DFT results

At the SevenNet-l3i5 (machine-learned potential) level, BiTaO4 (Cm) shows an E_form of -2.17 eV per atom.
At the PET-OMat-S (machine-learned potential) level, InSnSb2 (R-3m) shows an E_form of 0.01 eV per atom.
According to PBEsol+D3(BJ), InSiS3 (C2/m) (remark: doubtful: it includes the strain energy of another functional's geometry) has an E_form of -0.64 eV per atom.
At the GGA-PBEsol level, CSi5 (C2/m) shows an E_form of 0.15 eV per atom.